DFT results

Within RPBE//rev-vdW-DF2, the reaction H2O* → OH* + H* on Ru(10-15) precovered with 1.2 DMPD per nm² (1.69 nm² cell, dmpd: 2,4-dimethylpentadienyl) is found to have an activation barrier from the adsorbed reactant of 0.78 eV and a reverse activation barrier from the separately adsorbed products of 1.51 eV. the reaction Mo(CH2CHCH2)Cp(CO)2* → Mo(cyclo[CCHCHCHCH])(CH2CHCH2)(CO)2* + H* on Mo(321) precovered with 1.8 (Cp) per nm² (supercell area of 1.67 nm²) was studied in rev-vdW-DF2 (remark: this method missed its lab check on clean surfaces' barriers; an adsorbate's ring lies on the surface, and has nearly left its metal; it may split as it lands), where its activation barrier from the adsorbed reactant equals 0.96 eV. Within r²SCAN+rVV10//rev-vdW-DF2, the reaction Rh(EtCp)(chd)* → Rh(cyclo[CH2CHCHCHCHCH])(EtCp)* + H* on Rh(211) precovered with 7.3 CO per nm² (1.78 nm² cell, chd: 1,3-cyclohexadiene) (remark: the same calculation in rev-vdW-DF2 missed its lab check on clean surfaces' barriers; the barrier may be far too high, as the path may not begin at the reactant's lowest pose; the barrier may be too low, as DFT didn't follow the whole path; the slab's lower magnetic state isn't used) is found to have an activation barrier from the adsorbed reactant of 1.70 eV and an energy of the transition state relative to the gas-phase reactant of -1.52 eV. Within optB88-vdW//rev-vdW-DF2, the reaction Ir(CH2CHCHCH2)(Cp)* → Ir(CH2CHCCH2)(Cp)* + H* on Ir(111) precovered with 5.6 NH per nm² (1.61 nm² cell) (remark: the same calculation in rev-vdW-DF2 missed its lab check on clean surfaces' barriers; the layer rearranges into a lower form than its reference; the layer has a lower arrangement that the search missed; counts from the reactant's rearranged layer; the top may be too high, as its layer is in a higher form than the reactant's; the search may have missed a lower arrangement of the layer) is found to have an activation barrier from the adsorbed reactant of 1.22 eV. Co(CO)3(NO)* → Co(CO)2(NO)* + CO* on H-precovered, Si-terminated CoSi2(111) (8.1 H/nm²) (supercell area of 1.12 nm²) was studied in RPBE//rev-vdW-DF2 (remark: the layer rearranges into a lower form than its reference; counts from the reactant's rearranged layer; the top may be too high, as its layer is in a higher form than the reactant's; the reactant is unbound in this method, so this means little), where its activation barrier from the adsorbed reactant equals 1.20 eV.